Computed values

Crystal	Case	Method	Remark	Si 2p3/2 CLS (reference: Si bonded to 3 H and N in SiH3(NiPr2) gas) [eV]	Ground-state (initial-state) contribution to the Si 2p3/2 CLS relative to Si bonded to 3 H and N in gas-phase SiH3(NiPr2) [eV]	ΔE_FS(Si 2p3/2) vs. Si(3 H, N) in SiH3(NiPr2)(g) [eV]
Ge(100)-(2×1), with one SH and one H on each dimer, and every SH on the same side of the row	Si atom (in SiH3; bonded to 3 H, and to S of the surface) of the adsorbed product of the step S-H* + SiH3(NiPr2) → S-SiH3* + HNiPr2, coverage 0.78 per nm²	r2SCAN ΔSCF on r2SCAN+rVV10 geometries	not checked against measurements; the product may have lower forms	-0.69	1.26	-1.95